Computed values

Q: What does r2SCAN+D3(BJ) give for a sodium substitutional on lithium (Na_Li) in tetragonal gamma-LiAlO2 (substituted fraction x = 1/8) (remark: doubtful: it includes the strain energy of another functional's geometry)?
A: The substitution energy is 0.94 eV.

Q: What does r2SCAN give for a gold substitutional on platinum (Au_Pt) in half-Heusler ScPtSb (substituted fraction x = 1/8)?
A: The substitution energy is 2.18 eV.